Calculated properties

Calculations on CuGa₄NiS₈ [P4̄] with r²SCAN yield a calculated density of 3.86 g cm⁻³, a signed distance to the hull of all other phases (positive above) of 78 meV/atom and a crystal binding energy relative to isolated atoms of 3.76 eV per atom.
Calculations on GdNa₃O₃ [I4₁32] with r²SCAN yield a net magnetization of 0.00 μB per atom.